First-principles data

According to r2SCAN+U+rVV10, Cr2 Mn1 O8 (P-3) (absolute temperature 600 K) has a phonon frequency below which 50% of the heat is carried for a grain size of 100 nm of 72 1/cm and a phonon frequency below which 90% of the heat is carried for a grain size of 100 nm of 318 1/cm. According to DFT-r2SCAN, cubic ZnIn2S4 (absolute temperature 300 K) has a phonon frequency below which 50% of the heat is carried for a grain size of 100 nm of 54 1/cm and a phonon frequency below which 90% of the heat is carried for a grain size of 100 nm of 142 1/cm. According to DFT-r2SCAN, Os1 S1 Sb1 (P21/c) (absolute temperature 600 K) has a phonon frequency below which 50% of the heat is carried for a grain size of 100 nm of 93 1/cm and a phonon frequency below which 90% of the heat is carried for a grain size of 100 nm of 147 1/cm. According to DFT-r2SCAN, B4 Ho1 W1 (Pbam) (absolute temperature 600 K) has a phonon frequency below which 50% of the heat is carried for a grain size of 100 nm of 103 1/cm and a phonon frequency below which 90% of the heat is carried for a grain size of 100 nm of 412 1/cm. According to r2SCAN+rVV10, SmSI (R-3m) (at 600 K) has a phonon frequency below which 50% of the heat is carried for a grain size of 100 nm of 43 1/cm and a phonon frequency below which 90% of the heat is carried for a grain size of 100 nm of 105 1/cm. At the r2SCAN+U level, Mn1 O6 Te1 Y1 (C2/c) (absolute temperature 600 K) shows a phonon frequency below which 50% of the heat is carried for a grain size of 100 nm of 85 1/cm and a phonon frequency below which 90% of the heat is carried for a grain size of 100 nm of 248 1/cm. At the DFT-r2SCAN level, TiFeCoAl (F-43m) (at 300 K) shows a phonon frequency below which 50% of the heat is carried for a grain size of 100 nm of 202 1/cm and a phonon frequency below which 90% of the heat is carried for a grain size of 100 nm of 287 1/cm. At the r2SCAN+U level, NiCo2F6 (P42/mnm) (at 300 K) shows a phonon frequency below which 50% of the heat is carried for a grain size of 100 nm of 101 1/cm and a phonon frequency below which 90% of the heat is carried for a grain size of 100 nm of 219 1/cm.